Calculated properties

r2SCAN run on Mn2CoZn in P42/mnm, (210) surface finished: surface energy = 1.81 J/m^2
r2SCAN+U run on V5Mg2O8 in P42/mmc finished: G-modulus = 110 GPa, Young's modulus E = 277 GPa
B3LYP run on Ti2SrBaO6 in P4/mmm finished: calculated band gap E_g = 3.54 eV [measured: Ba0.5Sr0.5TiO3 (alloy, Pm-3m): optical gap = 3.96 eV (film)]
r2SCAN run on Lu3CuO5 in R-3 finished: atomic volume = 13.5 Å³/atom
r2SCAN run on AlTi4Mo16S32 in P-43m (remark: the magnetic order is undecided) finished: largest atom-resolved magnetic moment = 0.56 μB, magnetization = 0.04 T, Fermi-level spin polarization magnitude = 100 %, lowest energy among non-FM spin configurations, referenced to FM = 3 meV per magnetic atom
r2SCAN run on In3C2F in P-1 finished: theoretical density = 5.57 g cm⁻³, E_coh = 4.47 eV/atom, N(E_F) = 0.19 per eV per atom
r2SCAN+U run on Au2Mn2O5 in P-1 finished: net magnetization = 0.00 μ_B/atom
r2SCAN+rVV10 run on Cr3CaCs4I12 in Im-3 finished: atomic volume = 39.4 Å³/atom
r2SCAN+U, by a search for non-collinear orders run on MoWO4 in Cmmm finished: total magnetization from a noncollinear calculation = 4.00 μB per formula unit
r2SCAN+U run on RuCuO3 in R-3m (remark: the magnetic order is undecided) finished: largest atom-resolved magnetic moment = 1.29 μB, Fermi-level spin polarization magnitude = 76 %, lowest energy among non-FM spin configurations, referenced to FM = -43 meV per magnetic atom
r2SCAN+U run on ZrNi2ZnO5 in Cmcm finished: atomic volume = 10.8 Å³/atom
r2SCAN+rVV10 run on LiOH·H2O in C2/m finished: net magnetization = 0.00 μ_B/atom